First-principles data

Task: estimate the optB88-vdW//rev-vdW-DF2 result for the reaction CH₂C(CH)O* + O* → CHC(CH)O* + OH* on the Ru(10-15) surface (remark: not checked against measurements).
Answer: reaction energy E_rxn, non-interacting separate adsorbates 0.37 eV